DFT (PBEsol) gives the (010) surface of Ta2O5 [Pmmn] (19.5 Å film) an electron affinity χ of 4.7 eV. As measured, Ta2O5 (phase not stated) has an electron affinity of 3.3 eV.

r2SCAN+rVV10 predicts that a sheet of H2NiO2 [P-3m1] (2 layers) has a thickness d from the bottommost to the topmost atom of 8.418 angstrom and an average layer-to-layer distance of 4.469 angstrom.

DFT-LDA predicts that HfSn2GeO8 [P-1] has an average electron effective mass of 0.29 m₀.

DFT (PBE) gives neutral interstitial Na in NaLiTaNbO6 [C2] (cell size N_atoms = 30) a net spin magnetic moment per cell of 1 μ_B and a max. atomic spin moment ms of 0.303 μ_B.

r2SCAN+rVV10 gives a neutral missing Al atom in luzonite-type AlGa3As4 (64-atom supercell, referenced to the pure elements) (remark: doubtful: it includes the strain energy of another functional's geometry) an E_f of 4.2 eV.

DFT (PBE) predicts that a neutral missing N atom (next to 2 Hf and 4 Ti) in HfTiN2 [Pmmn] (cell size N_atoms = 32) has a N(E) within ~0.4 eV of EF of 0.380 states/eV per atom.

DFT (PBEsol) gives Bi replacing Te (next to 3 Cd and 1 Mn) in Cd3MnTe4 [Pmm2] (substituted fraction x = 1/16) a computed largest Eg near the Fermi energy of 0.448 eV and a computed E_gap (HOMO-LUMO) of 0.000 eV.

DFT (PBEsol) gives Cu replacing Hf in o-HfO2 [Pca21] (substituted fraction x = 1/8) a net spin magnetic moment per cell of 1 μ_B and a max. atomic spin moment ms of 0.311 μ_B.